Simulation summary

Rh2Pd (I4/mmm), (100) surface, 5.4 Å film | r2SCAN+SOC | surface energy: 2.35 J m-2
KTlCl2 (Fm-3m) | PBEsol | lowest optical phonon frequency at Γ (imaginary shown as negative): 59.64 cm-1 | mean electronic dielectric constant ε$_{∞}$: 3.955 | long-wavelength index of refraction (isotropic average): 1.989 | optical birefringence (extraordinary minus ordinary): 0.000
Au$_{4}$PdSc (C2/m, No. 12), (010) facet, t$_{film}$ = 12.9 Å | PBEsol | DOS within ~0.2 eV of E$_{F}$: 0.445 states/eV per atom
4H-silver, (11$\bar{2}$0) facet, t$_{film}$ = 7.2 Å | PBEsol | surface energy: 1.16 J m-2; vs lab value: Ag (Fm-3m): mean surface energy = 1.14 J/m² (crystal-vapour)
Ag3Cu2Al3 (P3m1), (11-20) surface, 4.3 Å film | r2SCAN | surface energy: 1.10 J m-2
In$_{3}$Se$_{2}$S (P3m1, No. 156), neutral antisite indium on the selenium sublattice (site 4 of 4), 48-atom host supercell, chemical potentials taken from the elemental phases | r2SCAN+D3(BJ)-ATM (remark: doubtful) | formation energy E$_{f}$: 3.07 eV
Sc3HfAl8 (Cm) | MS-PBEl | DOS within ~0.4 eV of E$_{F}$: 0.457 states/eV per atom
Ni$_{2}$IrLa (R3m, No. 160), (11$\bar{2}$0) facet, t$_{film}$ = 8.4 Å | PBEsol | electron work function: 3.87 eV
SrAs3 (C2/m) | PBEsol | R at 589 nm: 46.16 % | optical constant n at 589 nm: 4.438 | Im(ñ) at 589 nm: 1.844 | optical constant n at 193 nm: 1.343 | Im(ñ) at 193 nm: 2.236
Al$_{3}$Cu$_{3}$Ni$_{2}$ (P$\bar{6}$2m, No. 189), neutral antisite aluminum on the nickel sublattice, 24-atom host supercell | r2SCAN+rVV10 | DOS within ~0.4 eV of E$_{F}$: 0.207 states/eV per atom
Ga2Sn2Bi (I4/mmm), neutral Bi vacancy, 25-atom cell, from the pure elements | MACE-MPA-0 (machine-learned potential) | formation energy E$_{f}$: 0.30 eV
Y4Os2Ni2SiGe7 (Cm) | PET-OMat-S (machine-learned potential) | E$_{f}$: -0.59 eV per atom